compound	case	method	remark	result
zincite (ZnO)	V_O-V_Zn pair, charge +1, spin 1/2, about C1 symmetry, nucleus: O with 3 Zn at 1.89 to 1.90 Å, 3.5 Å from the atom with the most spin	r²SCAN on HSE06 geometries	in a test radical the isotropic part was over 25% off the all-electron value	Fermi contact hyperfine coupling a_iso of ¹⁷O -10.8 MHz; anisotropic ¹⁷O hyperfine coupling constant b (A∥ = a + 2b) -11.8 MHz
polar orthorhombic (Pca21) Hf0.5Zr0.5O2 with Y on 3.12% of the cation sites and H on 1.56% of the anion sites	stress-free, one quasi-random Zr16Hf15YO63H cell	r2SCAN	-	direction-averaged clamped-strain static permittivity 23.6; ε11^S (static, a = long axis) 20.4; εb at fixed strain (static) 25.4; ε33^S (static, polar axis c) 25.1
added hydrogen atom in amorphous W2N	averaged over cells, excluding ZPE	PBEsol on rescaled r²SCAN geometries	not checked against measurements; for H in metallic glasses such barriers are mostly above the measured ones; a learned potential made the glass	permeability activation energy EΦ per atom referenced to H2(g) 0.55 eV
initially bare amorphous InGaZnO4, after replacing 12.0 O per nm² by S	1.16 nm² cell	HSE06//r²SCAN+rVV10	a rebuilt layer, which a real surface needn't reach; one patch of a glass that a learned potential made; the slab may be too thin	vacuum potential energy step change from the unmodified surface, relative to the deep-slab potential 0.38 eV